First-principles data

FeSi₂V(001) slab (P2₁, No. 4), 9.1 Å thick film | PET-OMat-S (machine-learned potential) | surface energy γ: 2.50 J m⁻²
Pb₂SSe(110) slab (P4mm, No. 99), 12.3 Å thick film | LDA (remark: doubtful: it includes the strain energy of another functional's geometry) | surface energy γ: 0.38 J m⁻²
beta-TaNO (P21/c), (001) surface, 5.1 Å film | LDA | surface energy γ: 1.97 J m⁻²
AgAl₂Cu(112̄0) slab (R3m, No. 160), 5.8 Å thick film | GGA-PBEsol (remark: doubtful: it includes the strain energy of another functional's geometry) | surface energy γ: 1.34 J m⁻²
Ca₂SeTe(112̄0) slab (R3m, No. 160), 4.7 Å thick film | PET-OMat-S+D3(BJ) (machine-learned potential) | surface energy γ: 0.47 J m⁻²
RhTi(112̄0) slab (R3̄m, No. 166), 10.2 Å thick film | GGA-PBE (remark: doubtful: it includes the strain energy of another functional's geometry) | surface energy γ: 1.76 J m⁻²
Al₂Cu(110) slab (Immm, No. 71), 11.3 Å thick film | MACE-MPA-0 (machine-learned potential) | surface energy γ: 0.60 J m⁻²
Cu₅Ni₂(100) slab (C2/m, No. 12), 11.9 Å thick film | MACE-MPA-0 (machine-learned potential) | surface energy γ: 1.82 J m⁻²
O3-type NaCrS2 (R-3m), (11-20) surface, 7.1 Å film | r²SCAN | surface energy γ: 0.92 J m⁻²
AsIn₅P₂Sb₂(010) slab (Cm, No. 8), 8.7 Å thick film | r²SCAN | surface energy γ: 0.52 J m⁻²
HfSi₄Ti(010) slab (Amm2, No. 38), 5.4 Å thick film | r²SCAN | surface energy γ: 2.16 J m⁻²
Cu₃In₂O₆Sc(010) slab (C2/m, No. 12), 14.8 Å thick film | PW91 (remark: doubtful: it includes the strain energy of another functional's geometry) | surface energy γ: 0.94 J m⁻²
GeSiO4 (P21/c), (001) surface, 9.4 Å film | GGA-PBEsol | surface energy γ: 1.84 J m⁻²
fcc Ti(001) slab, 10.3 Å thick film | GGA-PBEsol | surface energy γ: 1.77 J m⁻²; vs measured: Ti (phase not stated): mean surface energy = 1.7 J/m² (high temperature, printed temperature unit doubtful)
Mg₅S₃Se₂(112̄0) slab (R3m, No. 160), 4.1 Å thick film | PBE+D3(BJ) (remark: doubtful: it includes the strain energy of another functional's geometry) | surface energy γ: 0.61 J m⁻²
GePt₂Si(100) slab (Pmma, No. 51), 9.9 Å thick film | GGA-PBEsol (remark: doubtful: it includes the strain energy of another functional's geometry) | surface energy γ: 0.83 J m⁻²
CoGe₂Ni(010) slab (Pmc2₁, No. 26), 17.9 Å thick film | MACE-MPA-0 (machine-learned potential) | surface energy γ: 1.83 J m⁻²
Ru (Fm-3m), (111) surface, 8.8 Å film | r²SCAN (remark: doubtful: it includes the strain energy of another functional's geometry) | surface energy γ: 2.59 J m⁻²
ClCu₂N₂Sc(112̄0) slab (P6̄m2, No. 187), 9.5 Å thick film | PET-MAD-S 1.6 (machine-learned potential) | surface energy γ: 0.69 J m⁻²
AgAl₃(112̄0) slab (P6̄m2, No. 187), 7.2 Å thick film | r²SCAN | surface energy γ: 0.98 J m⁻²
CoFeNi₂(110) slab (Pmmm, No. 47), 6.0 Å thick film | r²SCAN (remark: doubtful: it includes the strain energy of another functional's geometry) | surface energy γ: 2.26 J m⁻²
Cd2ZnS2Se (Imm2), (010) surface, 6.1 Å film | Stillinger-Weber (force field) | surface energy γ: 0.93 J m⁻²
GeRu(110) slab (Pm3̄m, No. 221), 10.6 Å thick film | GGA-PBEsol | surface energy γ: 1.52 J m⁻²
Pb₂S₂SeSn(112̄0) slab (P3m1, No. 156), 4.3 Å thick film | r²SCAN (remark: doubtful: it includes the strain energy of another functional's geometry) | surface energy γ: 0.19 J m⁻²